Computed values

r2SCAN predicts that Zr4PtAu intermetallic (#124) has a G-modulus of 24.1 GPa, a modulus of elasticity in tension of 68.4 GPa, a Poisson ratio (ν) of 0.42, a density of 10.1 g/cm3, a B of 135 GPa and a universal anisotropy index (5G_V/GR + KV/KR − 6) of 4.8.

r2SCAN predicts that NaNbS2 (P63/mmc) has an avg. Bader charge (Na) of 0.85 e, an avg. Bader charge (Nb) of 1.53 e and an avg. Bader charge (S) of -1.19 e.

r2SCAN gives Hf2Ni intermetallic (#140) a Ni quadrupolar coupling constant CQ (absolute value) of 4.54 MHz and a frequency of the uppermost Ni NQR line of 2.27 MHz.

r²SCAN with spin–orbit coupling gives the sodium thallium scandium bromide Na2TlScBr6 (#146) a SOC-induced valence-band spin splitting of 29 meV, a ΔSO (conduction band) of 0.098 eV, a spin splitting of the conduction band of 43 meV and a spin-splitting coefficient α for conduction electrons of 0.26 eV Å.